Calculated properties

Within ωB97X-D3(BJ), gaseous YI2⁻ (singlet, anion of: yttrium diiodide) is found to have an Y–I distance (center to ligand) of 2.810 angstrom and an I-Y-I bond angle of 180 degrees.